Calculated properties

gaseous SiI(NMe2)2, name: bis(dimethylamido)iodosilicon
functional: G0W0@ωB97X-D3(BJ)//ωB97X-D3(BJ)
remark: not checked against measurements
ionisation energy of occupied level 19, counted from the highest, degenerate levels grouped: 20.5 eV
ionisation energy of occupied level 20, counted from the highest, degenerate levels grouped: 20.8 eV
ionisation energy of occupied level 21, counted from the highest, degenerate levels grouped: 20.9 eV
ionisation energy of occupied level 22, counted from the highest, degenerate levels grouped: 23.1 eV
ionisation energy of occupied level 23, counted from the highest, degenerate levels grouped: 27.8 eV
ionisation energy of occupied level 24, counted from the highest, degenerate levels grouped: 28.2 eV

gaseous NbF4(OtBu), name: (tert-butoxo)tetrafluoroniobium
functional: G0W0@ωB97X-D3(BJ)//ωB97X-D3(BJ)
remark: not checked against measurements
ionisation energy of occupied level 19, counted from the highest, degenerate levels grouped: 17.2 eV
ionisation energy of occupied level 20, counted from the highest, degenerate levels grouped: 19.7 eV
ionisation energy of occupied level 21, counted from the highest, degenerate levels grouped: 23.4 eV
ionisation energy of occupied level 22, counted from the highest, degenerate levels grouped: 25.9 eV
ionisation energy of occupied level 23, counted from the highest, degenerate levels grouped: 31.5 eV
ionisation energy of occupied level 24, counted from the highest, degenerate levels grouped: 35.2 eV

gaseous W(C2H4)(CO)4, name: tetracarbonyl(ethylene)tungsten
functional: G0W0@ωB97X-D3(BJ)//ωB97X-D3(BJ)
remark: not checked against measurements
ionisation energy of occupied level 19, counted from the highest, degenerate levels grouped: 24.8 eV
ionisation energy of occupied level 20, counted from the highest, degenerate levels grouped: 33.8 eV
ionisation energy of occupied level 21, counted from the highest, degenerate levels grouped: 34.6 eV